DFT results

At the r²SCAN level, the Zr_La-Hf_La complex in hexagonal La2O3 (space group P-3m1, #164) (most stable geometry for each charge state) (remark: not checked against measurements) shows a relaxation volume for q = -1, EF at the VBM of -9.3 Å3 and a relaxation volume for q = -1, EF at the CBM of -9.6 Å3.